Calculated properties

a-Al$_2$O$_3$ between two TaN(001) contacts, Al atom (bonded to 6 O at 1.83 to 2.06 Å; 5.4 Å into the amorphous Al2O3 from the electrode's outer plane) in a stack / LAK ΔSCF on r2SCAN geometries (remark: atoms' shifts narrowly missed their lab check; one small model of the interface; the stack has a lower, rebuilt form; the oxide's binding energies are probably too high) / core-level Al 2p binding energy (from the Fermi level, calibrated to one measured line): 76.84 eV